| formula | symmetry | functional | remark | ΔE_mix vs. Cmmm Pb2Sn2SeTe3 and Cmmm Pb2Sn2SeS3 [meV per atom] |
|---|---|---|---|---|
| ordered PbSnSe0.5Te1.25S0.25 | C2/m | DFT-PBEsol | doubtful: the cell and its end members may not have kept one structure | 5.706 |